DFT results

formula	space group	system	functional	remark	total magnetic moment per atom [μB per atom]
Fe5RhPt2	I4/mmm	+2% biaxial strain in the (001) plane	r2SCAN	-	2.09
CrNa3Br6	P-31c	with the lattice vectors of Na3CrCl6	LDA	-	0.30
NiFe13	Amm2	under biaxial strain of +1.5% in the (100) plane, other dimensions fixed	r2SCAN	doubtful: it relaxed to a cell whose proportions differ from the given one's by over 8%	2.68
Mn5Co6Ge	Immm	+2% uniaxial strain along [001]	r2SCAN	-	1.75
B2 CoTi	Pm-3m	-	HSE03	doubtful	0.47
Pt6Mn5Ru	C2/m	-	r2SCAN	not the ground state; doubtful	1.73
Ca2MnSbO6	C2/m	+1.2% shear strain between [001] and [010]	HSE06	not the ground state	0.40
Pt3Co7Fe2	Cm	-	PBEsol	-	1.51